According to r2SCAN+rVV10, W4SiSe7 [Cm] (far pair) (remark: doubtful: the moment doesn't fit the electron count, so bands are partly filled on this k-mesh) has a net spin moment of the cell of 1.341 μB and a largest spin moment on one atom of 0.223 μB.
At the PBEsol level, the TlGeSbBr6(11-20) surface [P312] (3.6 Å film) shows a surface energy of 0.2 J/m2.
According to LDA, a substitutional In impurity at the Zn site in Zn2Pd9Hf [P4/mmm] (1 in 4) (remark: doubtful: it includes the strain energy of another functional's geometry) has a substitution energy of -0.6 eV.
According to EAM (force field), Ni2PdCo [P-6m2] has a volume of 12 Å³/atom.
At the PBEsol level, SnFe2Sr2BaO9 [P-3m1] shows an elastic Debye temperature of 533.1 K.
According to r2SCAN+rVV10, a neutral O vacancy defect (site 4 of 4) in CuMg2As2O8 [P-1] (26-atom cell, from the pure elements) (remark: doubtful: it includes the strain energy of another functional's geometry) has a formation energy of 3.3 eV.
According to PBEsol+DMFT, SrCo3B2 [P6/mmm] has a largest lasting moment of a d shell in the paramagnet of 0.158 μB and a largest instantaneous moment of a d shell of 1.381 μB.
According to PET-MAD-S 1.6 (machine-learned potential), the β-polonium(10-10) surface (9.6 Å film) has a surface energy of 0.3 J/m2.